Compound  System  Method  Remark  Result
monolayer ZrSe2 on TiTe2  -  r²SCAN+rVV10 with HSE06 band edges  this method failed a lab check: a barrier's change between two contacts, against spectra  φBn 0.276 eV; φBp 0.767 eV
Heusler Cu2TiAl  partner: MgO(001)  r²SCAN  -  work of adhesion to the (001) face of MgO calculated with the r²SCAN meta-GGA 1.20 J m-2; r2SCAN adhesion-to-cohesion ratio on the (001) surface of MgO 0.28
cubic AlAs (110) deposited on monoclinic Ga2O3 (100)  -  r²SCAN+rVV10  -  W_sep 0.832 J m-2; shortest nearest-neighbour distance across the interface 1.82 Å; interfacial dipole energy 0.577 eV
GaAs (001)/La interface  -  r²SCAN with HSE06 band edges  this method failed a lab check: a barrier's change between two contacts on one III–V crystal; this method failed a lab check: a barrier's change between two nitrides or other such compounds on Si or Ge  φBn 0.418 eV; φBp 0.807 eV